ordered Sn0.25Si0.25Ge0.5 in P-4m2; SevenNet-0 (machine-learned potential); energy relative to the composition-weighted average of SiGe and SnGe in their F-43m forms 23.55 meV/atom